Simulation summary

## NO adsorbed on bare θ-TaN(0001), ending in Ta, coverage 1.12 per nm², reacted: split into N (on Ta) and O (on Ta), 1 N-O bond opened
r²SCAN+rVV10 results
remark: this method missed its lab check; the surface is metastable, as it has a lower form; other products may be lower
reactive adsorption energy from the gas (negative if exothermic): -9.64 eV

## near-interface Ga vacancy in a pseudomorphic Al<sub>0.5</sub>Ga<sub>0.5</sub>N/GaN(0001) heterostructure, 1.0 Å into the GaN from interface 1 (Ga-face (0001) GaN against Al<sub>0.5</sub>Ga<sub>0.5</sub>N), site bonded to 4 N
HISS results
remark: one site in one model; shallow levels aren't counted; the defect moves or rebonds away from this site; includes a wider rearrangement of the stack; a broken-symmetry spin state
stable charge with the Fermi level at the VBM of GaN: 3 e
stable charge with the Fermi level at the CBM of GaN: -3 e

## a free-standing (-111) film of 6 cation layers cut from monoclinic (P21/c) Hf0.5Zr0.5O2, Hf and Zr in alternate planes, with 2 H2O taken up on each face, doped with 1 Sr for Hf and 1 O vacancy per 44 Å² cell, dopants in the second cation layer at the face with the higher vacuum level before doping
LDA on r²SCAN+rVV10 geometries results
remark: not checked against measurements; sensitive to the arrangement of H
change on doping in the vacuum-level step (face with the higher vacuum level before doping minus face with the lower vacuum level before doping): -0.58 eV

## bare p(2x2) Ge(100) slab with buckled Ge–Ge dimers, band of the umbrella of CH3 bonded to N (4 modes per cell) at the reacting site after the step Hf(NEtMe)4 → Hf(NEtMe)3* + NEtMe*, cell covering 1.3 square nanometres
r²SCAN+rVV10 results
remark: the product may have lower forms
harmonic wavenumber of the band's lowest mode: 1417 cm-1
harmonic wavenumber of the band's highest mode: 1435 cm-1

## ordinary Ga–O bond near the interface between the Al<sub>2</sub>O<sub>3</sub> film and the In<sub>0.5</sub>Ga<sub>0.5</sub>As(110) surface, 0.0 Å into the amorphous Al2O3 from interface 1, the upper (110) face of In0.5Ga0.5As against Al2O3, total charge 0, reaction: Ga-O + H2 → Ga-H + H-O
r²SCAN + harmonic transition-state theory results
remark: one path at one site in one model; only H's modes are counted; no tunnelling; not checked against measurements
kinetic isotope effect on the forward rate, hydrogen over deuterium (at 125 °C): 1.8
kinetic isotope effect on the forward rate, hydrogen over deuterium (at 400 °C): 1.9
kinetic isotope effect on the reverse rate, hydrogen over deuterium (at 125 °C): 3.3
kinetic isotope effect on the reverse rate, hydrogen over deuterium (at 400 °C): 2.2

## Ti2AlN in P63/mmc, interstitial Re
DFT (r2SCAN) results
remark: not checked against measurements
solution energy (against bulk Re): 2.66 eV

## divanadium nitride in P-31m, #162, Sb solute, chemical-potential range limited by precipitation of the pure elements or by vacancies forming spontaneously, without other compounds as competing phases
RPBE on r²SCAN geometries results
remark: the same calculation in r2SCAN missed its lab check; this route is in doubt
equilibrium activation energy of diffusion by V vacancies, from its most stable site (V-rich): 4.42 eV
equilibrium activation energy of diffusion by V vacancies, from its most stable site (N-rich): 3.15 eV

## amorphous In-Ga-Zn oxide (In:Ga:Zn = 1:4:1), O atom (bonded to 2 In, 1 Ga and 1 Zn; 3.54 Å from the defect) at interstitial H (charge +1; as a hydroxyl; nearest metals Ga at 2.2 Å, Zn at 2.4 Å, Ga at 2.7 Å, In at 2.8 Å and In at 2.9 Å)
LAK on r²SCAN geometries results
remark: such values missed their lab check; a learned potential made the glass; the sign means little, as η is near 1
quadrupole coupling C_Q of ¹⁷O: -2.41 MHz

## 4H-SiC in P63mc, B on C's site next to Be on Si's site, 4H polytype, charge 0, spin 1/2, on the hexagonal site of Si and the quasi-cubic site of C, about Cs symmetry
PBEsol on HSE06 geometries results
remark: this charge is never the stable one; probably depends on the cell's size
net spin on all the B atoms: 0.11 electrons
net spin on all the Be atoms: 0.01 electrons
net spin on all the C atoms: 0.75 electrons
net spin on all the Si atoms: 0.12 electrons

## monoclinic hafnium oxide, defect pair of a tin substitutional on hafnium and a copper interstitial, charge -1, atom: Cu with 3 O at 1.95 to 2.07 Å, 1 Sn at 2.42 Å and 3 Hf at 2.71 to 2.85 Å, part of the defect
DFT (r2SCAN) results
Bader charge of Cu (ground state): 0.53 e

## C interstitial near the nitrided SiO<sub>2</sub>/4H-SiC interface on the polar (0001) and (000-1) faces, 0.6 Å into the amorphous SiO2 from interface 2, the C face, (000-1), of 4H-SiC against nitrided SiO2, bonded to 1 C + 3 Si at charge +2, bonded to 1 C + 2 Si at charge -4
HISS results
remark: one site in one model; one charge is only metastable; includes a wider rearrangement of the stack; its rebonding leaves an atom further out short of a bond; the defect moves or rebonds away from this site; the same calculation in HSE06 missed its lab check
transition level above valence band of 4H-SiC (-1/-2): 4.16 eV

## ferroelectric LiTaO3 in R3c, Re on Ta's site, with the pure elements as reservoirs
hybrid DFT (HSE06) results
remark: a hybrid suits this metal reservoir poorly; not checked against measurements
formation energy with Fermi level in mid gap: 5.31 eV
most stable charge with Fermi level in mid gap: 2 e
formation energy with Fermi level at valence band top (charge +2): -0.11 eV
formation energy with Fermi level at valence band top (charge +1): 2.74 eV
formation energy with Fermi level at valence band top (charge 0): 5.86 eV
formation energy with Fermi level at valence band top (charge -1): 9.24 eV

## rock-salt MgO with 2 Ga on Mg sites and 1 Mg vacancy in a 16-formula-unit supercell, most stable ordering found, relaxed to zero stress, space group I4/mmm, pc axes ordered a ≤ b ≤ c, single domain at 0 K, clamped lattice
DFT-LDA results
remark: not checked against measurements; r2SCAN+rVV10 misses the rise in permittivity seen in real (Be,Mg)O films
permittivity between fields of ±1 MV/cm (along c): 13.9
polarization induced by 1 MV/cm (along c): 1.14 μC/cm²
energy density stored at 1 MV/cm (along c): 0.57 J/cm³

## Si<sub>2</sub>Cl<sub>6</sub> on fluorinated cubic bixbyite Y<sub>2</sub>O<sub>3</sub>(111) with F_br at 3.1 nm⁻², coverage 0.52 per nm², reacted: split into Si2Cl5 (on O and Y) and Cl (on Y), 1 Si-Cl bond opened
HSE06-D3//r²SCAN+rVV10 results
remark: not checked against measurements; other products may be lower
reactive adsorption energy from the gas (negative if exothermic): -5.00 eV

## the reactant complex of the gas-phase ligand exchange In(CH3)F2 + Al(CH3)3 → In(CH3)2F + Al(CH3)2F, singlet
r²SCAN-D4//ωB97X-D3(BJ) results
remark: not checked against measurements
enthalpy at 298 K relative to the separated reactants: -34.8 kJ/mol

## Rh<sub>2</sub>Si in Pnma, #62, (100) surface plane, Co2Si-type structure, axes b < a < c, 16.4 Å slab, relaxed in the 1×1 cell, cut between atomic planes 0.72 Å apart, with Rh outermost on both sides, on one of the slab's two faces, for the Rh atom 1.67 Å below the outermost atom
DFT (r2SCAN) results
outward displacement from the bulk site: 0.01 Å
lateral displacement from the bulk site: 0.03 Å
Bader charge: -0.48 e
shortest Rh-Si distance: 2.41 Å

## vapor-phase ligand metathesis of WH(O)F<sub>3</sub> with BH<sub>3</sub> giving WH<sub>2</sub>(O)F<sub>2</sub> and BH<sub>2</sub>F
PBE0-D3(BJ)//ωB97X-D3(BJ) results
remark: not checked against measurements
transition-state enthalpy at 298 K (relative to the separated reactants, singlet path, step 2 of 2): -46.4 kJ/mol

## a-GaZnO (Ga:Zn = 1:2), O atom (bonded to 2 Ga and 2 Zn; 3.10 Å from the defect) at interstitial H (charge -1; as H on metal; nearest metals Zn at 1.6 Å, Zn at 2.0 Å, Zn at 2.4 Å, Ga at 2.5 Å and Ga at 2.9 Å)
DFT (r2SCAN) results
remark: such values missed their lab check; a learned potential made the glass; usually not the lowest form at this charge; includes a lasting rearrangement of the glass
quadrupole coupling C_Q of ¹⁷O: -3.09 MHz
field-gradient asymmetry η: 0.86

## bare Ir(111) surface, ordered monolayer of the thiol C11H22S (R-SH → RS* + ½ H2, R = undec-10-enyl), 4.49 molecules per square nanometre, with 2 in the computational cell
rev-vdW-DF2 results
remark: not checked against measurements
work function of the uncoated surface: 5.78 eV

## extra W atom in borosilicate glass with four B to 15 Si, in charge state +2, E<sub>F</sub> = (E<sub>VBM</sub> + E<sub>CBM</sub>)/2, averaged over the most favourable site per cell
PBEsol on r²SCAN geometries results
remark: not checked against measurements; the glass is a bond-switching model
solution energy (against bulk W): 8.14 eV
solution energy (against a free W atom): -1.01 eV

## zinc-blende gallium arsenide, defect pair of a zinc substitutional on gallium and an arsenic vacancy defect, charge -1, spin 1/2, about Cs symmetry, nucleus: As with 4 Ga at 2.45 to 2.49 Å, 2.49 Å from the atom with the most spin
r²SCAN on HSE06 geometries results
remark: this charge is never the stable one
quadrupole coupling eQVzz/h of ⁷⁵As: 23.3 MHz
net spin on the atom (in its Voronoi cell): 0.054 electrons

## C_O with added H near the a-HfO<sub>2</sub>/a-InGa<sub>3</sub>Zn<sub>2</sub>O<sub>8</sub> interface, 1.9 Å into the a-InGa<sub>3</sub>Zn<sub>2</sub>O<sub>8</sub> from interface 1
HISS results
remark: one site in one model; a metastable level in HSE06; the passivant doesn't stay bonded at the defect; includes a wider rearrangement of the stack; the same calculation in HSE06 missed its lab check
transition level above valence band of amorphous InGa3Zn2O8 (+2/+1): 2.37 eV

## Au(111) whose terrace holds 3.4 F atoms per nm², etch step *AuF + *F → AuF2(g) (the Au is an adatom, and takes F from the terrace), simulation cell with a 1.16 nm² cross-section parallel to the surface
transition-state theory on r²SCAN+rVV10 results
remark: not checked against measurements; the products lie above the transition state
log10 of the rate constant of crossing the barrier in s⁻¹ (from an intermediate, 25 °C): 6.8
log10 of the rate constant of crossing the barrier in s⁻¹ (from an intermediate, 250 °C): 9.3
log10 of the rate constant of crossing the barrier in s⁻¹ (from an intermediate, 600 °C): 10.6

## HfN in Fm-3m, free-standing 0.76 nm diameter [100] nanowire, 18 atoms per repeat, as Hf9N9, 300 K, current along the wire
DFT (r2SCAN) results
remark: not checked against measurements
ballistic conductance (Fermi level shifted by -0.2 eV): 5.04 G₀
ballistic conductance (Fermi level shifted by -0.1 eV): 5.67 G₀
ballistic conductance (Fermi level shifted by +0.1 eV): 7.59 G₀
ballistic conductance (Fermi level shifted by +0.2 eV): 9.55 G₀

## an extra Ag atom in hydrogenated amorphous silicon nitride (SiN:H) with 20% H, charge +1, Fermi level at mid-gap, mean over cells' lowest sites
r²SCAN+rVV10 on r²SCAN geometries results
remark: not checked against measurements; the glass is a bond-switching model; the glass settled further in some cells; the guest binds to a flaw of the glass in some cells
solution energy (against bulk Ag): 1.53 eV
solution energy (against a free Ag atom): -1.64 eV

## gaseous CH3Cl, name: chloromethane
binary-encounter-Bethe (BEB) theory on G0W0 levels//ωB97X-D3(BJ) results
remark: not checked against measurements
total electron-impact ionization cross section at 12 eV: 0.122 Å²
total electron-impact ionization cross section at 15 eV: 0.806 Å²
total electron-impact ionization cross section at 20 eV: 2.35 Å²
total electron-impact ionization cross section at 30 eV: 4.57 Å²
total electron-impact ionization cross section at 50 eV: 6.34 Å²
total electron-impact ionization cross section at 70 eV: 6.65 Å²

## HCOOH* → HCOO* + H* on Mo(110) already carrying 2.7 × 10¹⁴ CH<sub>2</sub>CHCH<sub>2</sub>/cm², 1.12 nm² of surface per periodic cell
harmonic transition-state theory on RPBE//rev-vdW-DF2 results
remark: any barrier to entering the layer is left out; further bonds break past the saddle
log10 of the reaction probability per collision from the gas (300 °C, if the layer doesn't block it): -4.2

## Mo/Al(111) (single adatom, 1.5% biaxial tensile strain)
transition-state theory on PBEsol with r²SCAN+rVV10's prefactor results
remark: not checked against measurements; functionals disagree on its spin
rate per path of hopping in the easiest direction (25 °C): 22000 s⁻¹
rate per path of hopping in the easiest direction (100 °C): 980000 s⁻¹
rate per path of hopping in the easiest direction (250 °C): 7.4e+07 s⁻¹
rate per path of hopping in the easiest direction (400 °C): 8.2e+08 s⁻¹

## Hf–O bond cleavage by H<sub>3</sub>PO<sub>4</sub> in the hafnium silicate cluster model HfF<sub>3</sub>-OSi(OH)<sub>3</sub> in aqueous solution, 3 additional explicit H₂O, etchant at 1 mol L⁻¹, path starting with binding of the new group at the metal center
PBE0-D3(BJ)/SMD//B3LYP-D4 results
remark: this method missed its lab check; includes the metal's uptake of water; the metal may hold too few waters; forms with a further bridge, which can be much lower, were left out
Gibbs energy of the first transition state relative to the separated reactants (Hf-O forms, 25 °C): -36.6 kJ/mol
Gibbs energy of the first intermediate relative to the separated reactants (with the bond whole and a new group other than water on the metal, 25 °C): -50.5 kJ/mol

## reaction Ti(CH3)2Cp2* → Ti(CH3)2(Cp)* + (Cp)* on Si-terminated C54-TiSi2(111) precovered with 8.8 Cl per nm², 1.82 nm² of surface per periodic cell
r²SCAN+rVV10//rev-vdW-DF2 results
remark: the same calculation in rev-vdW-DF2 missed its lab check on clean surfaces' barriers; the barrier may be far too high, as the path may not begin at the reactant's lowest pose; the surface itself rearranges; counts from the reactant's rearranged layer; the top may be too high, as its layer is in a higher form than the reactant's; may include a further rebuilding of the surface; a lower path may have been missed; only an estimate, as no saddle converged
energy of the transition state relative to the gas-phase reactant: 1.41 eV

## initially bare Rh(111), after adsorbing 4.0 Cl per nm², removal of one surface atom as Rh(g), 0.75 nm² cell
rev-vdW-DF2//r²SCAN+rVV10 results
remark: not checked against measurements; an upper bound; r2SCAN+rVV10's magnetism here may be an artefact
removal energy (at the easiest site found, with any ligands taken from the surface): 7.15 eV

## the reaction Al(acac)(CH3)* → Al(CH3)* + acac* on Ru(10-11), acac: acetylacetonate
harmonic transition-state theory on optB88-vdW//rev-vdW-DF2 results
remark: the same calculation in rev-vdW-DF2 missed its lab check on barriers; the barrier may be too low, as DFT didn't follow the whole path
log10 of the forward rate constant in s⁻¹ (200 °C): 1.4
log10 of the forward rate constant in s⁻¹ (300 °C): 3.6
log10 of the forward rate constant in s⁻¹ (400 °C): 5.1
log10 of the backward rate constant in s⁻¹ (300 °C, per site at unit coverages): 7.0